DFT results

HSE06 predicts that the point defect $\mathrm{Br_{Te}}$ (site 1 of 2) in rhombohedral La$_8$PtAs$_3$Te$_4$ (R$\bar{3}$m) (1-in-8 replacement) has a density of states within about 0.4 eV of the Fermi level of 0.521 states/eV per atom.